compound & space group & system & functional & atomic volume [Å³/atom] \\
\hline
GaAlNP & P3m1 & - & PET-OMat-S (machine-learned potential) & 15.9 \\
YZr$_{3}$ & Pm-3m & - & MACE-MPA-0 (machine-learned potential) & 25.1 \\
MgHgSe2 & R3m & at 4.5 GPa & PBEsol & 25.5 \\
In3AlP2N2 & Amm2 & - & PET-OMat-S+D3(BJ) (machine-learned potential) & 18.7 \\